Task: estimate the OFR2 result for Al5 As1 Ga1 P5 [Cm].
Answer: average volume per atom 20.7 Å3/atom

Task: estimate the HSE06 hybrid DFT result for AuIrS2 [R-3m] (-2% uniaxial strain along [0001]).
Answer: calculated direct gap Eg,dir 2.711 eV, E_strained − E_unstrained 6.567 meV atom⁻¹ and σ_uniaxial (tensile > 0) -5.446 GPa

Q: What does DFT-LDA give for BaCaAg4Si4 [Cmmm] (remark: doubtful: it includes the strain energy of another functional's geometry)?
A: The E_f is -0.31 eV atom⁻¹.

Q: What does r2SCAN+rVV10 give for Al1 Bi1 Se1 [P21/m]?
A: The average volume per atom is 29.9 Å3/atom.

Task: estimate the DFT (PBEsol) result for Fe1 In3 [P42/mnm] (remark: without LO-TO splitting).
Answer: ω_max(Γ) 266 cm⁻¹

Q: What does DFT (PBEsol) give for Fe1 Mn1 Si8 [Cmmm]?
A: The mixing energy relative to FeSi4 and MnSi4 in the I4/mmm structure is 1.728 meV atom⁻¹, the VRH Poisson's ratio is 0.272, the polycrystalline longitudinal sound velocity is 8.074 km/s, the transverse sound velocity vt of the polycrystalline aggregate is 4.518 km/s and the Debye temperature from elastic constants is 619.5 K.

Task: estimate the DFT (PBEsol) result for HfZrB2 [Amm2].
Answer: average volume per atom 12.9 Å3/atom

Q: What does HISS give for ZrTiB4 [P6/mmm] (1 + 1 superlattice)?
A: The calculated band-gap energy is 0.00 eV.